First-principles data

formula, case, method, remark, log10 of the rate of passage through the TS in s⁻¹ per free site from the gas-phase reactant at 1 Torr and 25 °C, log10 of the rate of passage through the TS in s⁻¹ per free site from the gas-phase reactant at 1 Torr and 250 °C, log10 of the rate of passage through the TS in s⁻¹ per free site from the gas-phase reactant at 1 Torr and 600 °C
Si(110):H (1 H per top Si), "etch step (*Si)(*SiH)2SiCl + HCl(g) → (*Si)(*SiH)SiCl2 + *SiH2 (HCl breaking the Si-Si chain bond), lateral cell size: 1.25 nm²", transition-state theory on RPBE//r2SCAN+rVV10, r2SCAN+rVV10 missed its lab check on barriers, -35.1, -18.7, -9.8